Computed values

We ran DFT (r2SCAN) on PdInSn2 in P21/m and found that its tin 5s occupation number per atom is 1.5, its centre of gravity of the occupied Sn 5s states with respect to the Fermi energy is -7.01 eV, its tin 5p occupation number per atom is 2.4 and its centre of gravity of the occupied Sn 5p states with respect to the Fermi energy is -3.64 eV.

We ran DFT (r2SCAN) on RhSn2 in I4/mcm and found that its rhodium 4d occupation number per atom is 8.5, its centre of gravity of the occupied Rh 4d states with respect to the Fermi energy is -2.80 eV, its tin 5s occupation number per atom is 1.4, its centre of gravity of the occupied Sn 5s states with respect to the Fermi energy is -7.44 eV, its tin 5p occupation number per atom is 2.4 and its centre of gravity of the occupied Sn 5p states with respect to the Fermi energy is -3.84 eV.

We ran DFT (r2SCAN) on LaSc2Cu in P4/mmm and found that its copper 3d occupation number per atom is 9.7 and its centre of gravity of the occupied Cu 3d states with respect to the Fermi energy is -3.42 eV.

We ran DFT (r2SCAN) on AgSnNb2S4 in P-3m1 and found that its silver 4d occupation number per atom is 9.8, its centre of gravity of the occupied Ag 4d states with respect to the Fermi energy is -4.79 eV, its tin 5s occupation number per atom is 1.7, its centre of gravity of the occupied Sn 5s states with respect to the Fermi energy is -6.58 eV, its tin 5p occupation number per atom is 2.1 and its centre of gravity of the occupied Sn 5p states with respect to the Fermi energy is -3.55 eV.

When CePtSb in F-43m is calculated with r2SCAN+rVV10, the cerium 5d occupation number per atom is 2.3, the normalized first moment of the occupied Ce 5d projected density of states about the VBM is -3.06 eV, the cerium 4f occupation number per atom is 1.1, the normalized first moment of the occupied Ce 4f projected density of states about the VBM is -0.46 eV, the platinum 5d occupation number per atom is 8.9 and the normalized first moment of the occupied Pt 5d projected density of states about the VBM is -3.74 eV.

When Y3Cu2Ga9 in Immm is calculated with DFT (r2SCAN), the yttrium 4d occupation number per atom is 2.2, the centre of gravity of the occupied Y 4d states with respect to the Fermi energy is -2.58 eV, the copper 3d occupation number per atom is 9.7, the centre of gravity of the occupied Cu 3d states with respect to the Fermi energy is -3.70 eV, the gallium 4s occupation number per atom is 1.0 and the centre of gravity of the occupied Ga 4s states with respect to the Fermi energy is -7.06 eV.

We ran r2SCAN+rVV10 on Fr8CmO6 in P-1 and found that its Cm 6d orbital occupancy per atom is 1.5, its center of gravity of occupied Cm 6d states relative to the valence band edge Ev is -2.20 eV, its Cm 5f orbital occupancy per atom is 6.9, its center of gravity of occupied Cm 5f states relative to the valence band edge Ev is -1.64 eV, its oxygen 2p occupation number per atom is 5.1 and its normalized first moment of the occupied O 2p projected density of states about the VBM is -1.48 eV.

When ScNiCuAl in F-43m is calculated with DFT (r2SCAN), the aluminum 3p occupation number per atom is 2.8 and the centre of gravity of the occupied Al 3p states with respect to the Fermi energy is -3.04 eV.

When Hf2Co3Ru in R-3m is calculated with DFT (r2SCAN), the hafnium 5d occupation number per atom is 3.1, the centre of gravity of the occupied Hf 5d states with respect to the Fermi energy is -2.66 eV, the ruthenium 4d occupation number per atom is 7.4, the centre of gravity of the occupied Ru 4d states with respect to the Fermi energy is -2.97 eV, the cobalt 3d occupation number per atom is 7.7 and the centre of gravity of the occupied Co 3d states with respect to the Fermi energy is -2.52 eV.

When U3Co7B2 in P63/mmc is calculated with DFT (r2SCAN), the uranium 6d occupation number per atom is 3.1, the centre of gravity of the occupied U 6d states with respect to the Fermi energy is -3.21 eV, the uranium 5f occupation number per atom is 2.9, the centre of gravity of the occupied U 5f states with respect to the Fermi energy is -1.34 eV, the cobalt 3d occupation number per atom is 7.8 and the centre of gravity of the occupied Co 3d states with respect to the Fermi energy is -2.34 eV.

When Na2Ta4O11 in R-3c is calculated with DFT (r2SCAN), the tantalum 5d occupation number per atom is 2.3, the normalized first moment of the occupied Ta 5d projected density of states about the VBM is -3.65 eV, the oxygen 2p occupation number per atom is 4.9 and the normalized first moment of the occupied O 2p projected density of states about the VBM is -2.22 eV.

When Ni8Si2P in C2/m is calculated with DFT (r2SCAN), the nickel 3d occupation number per atom is 8.9, the centre of gravity of the occupied Ni 3d states with respect to the Fermi energy is -2.17 eV, the silicon 3p occupation number per atom is 3.2, the centre of gravity of the occupied Si 3p states with respect to the Fermi energy is -4.89 eV, the phosphorus 3p occupation number per atom is 3.8 and the centre of gravity of the occupied P 3p states with respect to the Fermi energy is -5.96 eV.

We ran DFT (r2SCAN) on Rh2PtZn8 in Immm and found that its rhodium 4d occupation number per atom is 8.9, its centre of gravity of the occupied Rh 4d states with respect to the Fermi energy is -2.37 eV, its platinum 5d occupation number per atom is 9.4, its centre of gravity of the occupied Pt 5d states with respect to the Fermi energy is -3.75 eV, its zinc 3d occupation number per atom is 10 and its centre of gravity of the occupied Zn 3d states with respect to the Fermi energy is -7.52 eV.

When RaAg2GeSe4 in I222 is calculated with r2SCAN+rVV10, the silver 4d occupation number per atom is 9.8, the normalized first moment of the occupied Ag 4d projected density of states about the VBM is -4.28 eV, the germanium 4s occupation number per atom is 1.3, the normalized first moment of the occupied Ge 4s projected density of states about the VBM is -10.63 eV, the germanium 4p occupation number per atom is 2.3 and the selenium 4p occupation number per atom is 4.8.

We ran DFT (r2SCAN) on Ba8PdAgAu2 in P2/m and found that its barium 5p occupation number per atom is 6.0, its centre of gravity of the occupied Ba 5p states with respect to the Fermi energy is -14.63 eV, its palladium 4d occupation number per atom is 9.7, its centre of gravity of the occupied Pd 4d states with respect to the Fermi energy is -2.98 eV, its silver 4d occupation number per atom is 9.9 and its centre of gravity of the occupied Ag 4d states with respect to the Fermi energy is -5.23 eV.

When Cm(HF)(BF4)2F in P21/m is calculated with DFT (r2SCAN), the Cm 6d orbital occupancy per atom is 0.9, the center of gravity of occupied Cm 6d states relative to the valence band edge Ev is -4.37 eV, the Cm 5f orbital occupancy per atom is 7.1, the center of gravity of occupied Cm 5f states relative to the valence band edge Ev is -0.17 eV, the boron 2p occupation number per atom is 0.8 and the normalized first moment of the occupied B 2p projected density of states about the VBM is -6.15 eV.

We ran DFT (r2SCAN) on Sc3ZrCo in C2/m and found that its scandium 3d occupation number per atom is 1.9, its centre of gravity of the occupied Sc 3d states with respect to the Fermi energy is -1.32 eV, its zirconium 4d occupation number per atom is 3.3, its centre of gravity of the occupied Zr 4d states with respect to the Fermi energy is -1.03 eV, its cobalt 3d occupation number per atom is 7.9 and its centre of gravity of the occupied Co 3d states with respect to the Fermi energy is -2.04 eV.

When C12H36GaI3O6S6 in R-3 is calculated with r2SCAN+rVV10, the carbon 2p occupation number per atom is 3.4, the normalized first moment of the occupied C 2p projected density of states about the VBM is -5.73 eV, the oxygen 2p occupation number per atom is 4.8, the normalized first moment of the occupied O 2p projected density of states about the VBM is -4.34 eV, the sulfur 3p occupation number per atom is 2.7 and the normalized first moment of the occupied S 3p projected density of states about the VBM is -5.25 eV.

We ran DFT (r2SCAN) on Zr5Sn2Ge2 in Cmce and found that its germanium 4s occupation number per atom is 1.3, its centre of gravity of the occupied Ge 4s states with respect to the Fermi energy is -9.10 eV, its germanium 4p occupation number per atom is 3.0 and its centre of gravity of the occupied Ge 4p states with respect to the Fermi energy is -3.08 eV.

We ran r2SCAN+U+rVV10 on CsKMnCl4 in P21/m and found that its cesium 5p occupation number per atom is 6.0, its normalized first moment of the occupied Cs 5p projected density of states about the VBM is -6.78 eV, its potassium 3p occupation number per atom is 6.0, its normalized first moment of the occupied K 3p projected density of states about the VBM is -12.23 eV, its manganese 3d occupation number per atom is 5.2 and its normalized first moment of the occupied Mn 3d projected density of states about the VBM is -2.51 eV.

When Pb3Zr2TiO9 in Cm is calculated with DFT (r2SCAN), the titanium 3d occupation number per atom is 2.0, the normalized first moment of the occupied Ti 3d projected density of states about the VBM is -3.18 eV, the oxygen 2p occupation number per atom is 4.9 and the normalized first moment of the occupied O 2p projected density of states about the VBM is -2.32 eV.

When LaGa3Ge in Cmcm is calculated with DFT (r2SCAN), the lanthanum 5d occupation number per atom is 2.1, the centre of gravity of the occupied La 5d states with respect to the Fermi energy is -2.73 eV, the lanthanum 4f occupation number per atom is 0.2, the centre of gravity of the occupied La 4f states with respect to the Fermi energy is -1.39 eV, the gallium 4s occupation number per atom is 1.1 and the centre of gravity of the occupied Ga 4s states with respect to the Fermi energy is -6.60 eV.

We ran DFT (r2SCAN) on ScHfZnGa in P4mm and found that its scandium 3d occupation number per atom is 2.0, its centre of gravity of the occupied Sc 3d states with respect to the Fermi energy is -1.98 eV, its hafnium 5d occupation number per atom is 3.4, its centre of gravity of the occupied Hf 5d states with respect to the Fermi energy is -2.24 eV, its zinc 3d occupation number per atom is 9.9 and its centre of gravity of the occupied Zn 3d states with respect to the Fermi energy is -7.61 eV.

We ran DFT (r2SCAN) on Sr2IrCuAl4 in Amm2 and found that its iridium 5d occupation number per atom is 8.4, its centre of gravity of the occupied Ir 5d states with respect to the Fermi energy is -2.88 eV, its copper 3d occupation number per atom is 9.7, its centre of gravity of the occupied Cu 3d states with respect to the Fermi energy is -3.67 eV, its aluminum 3p occupation number per atom is 2.5 and its centre of gravity of the occupied Al 3p states with respect to the Fermi energy is -2.77 eV.